DFT results

Ba2IrZnN in P4/mmm, +2% uniaxial strain along [110] by r²SCAN+SOC → density of states within about 0.2 eV of the Fermi level 0.444 states/eV per atom, energy relative to the unstrained cell 1.298 meV/atom, uniaxial stress, positive in tension 0.823 GPa
Pt1 Se8 Ti3 in P-3m1, No. 164 by rVV10 → bulk modulus 41 GPa
Ag1 In2 Sn1 in P4mm, No. 99 by PET-OMat-S (machine-learned potential) → bulk modulus 43 GPa
Pd2 Si3 in P63/mmc, No. 194, uniaxially strained by +2.4% along [0001] by LDA → density of states within about 0.2 eV of the Fermi level 0.288 states/eV per atom, energy relative to the unstrained cell 5.678 meV/atom, uniaxial stress, positive in tension 4.709 GPa
Ga3AlN2As2 in Cmm2 by r²SCAN → lattice constant a 7.143 Å, lattice constant b 7.206 Å, lattice constant c 5.048 Å, density 5.291 g/cm³, mean distance to the nearest neighbour 2.104 Å
Cs1 Nb1 O3 in P4mm, No. 99 by HSE06 → lowest optical phonon at the zone centre (negative if imaginary) 82.89 cm⁻¹
WInO4 in P21/c, -3.6% uniaxial strain along [100], other dimensions held by r²SCAN (remark: without LO-TO splitting) → highest zone-center phonon frequency 781 cm-1
MgAg2Cu in I4/mmm by PET-OMAD-S (machine-learned potential) → elastic constant C44 56.15 GPa, Poisson's ratio (Hill average) 0.328, longitudinal speed of sound in a polycrystal 4.184 km/s, transverse speed of sound in a polycrystal 2.118 km/s, elastic Debye temperature 283.0 K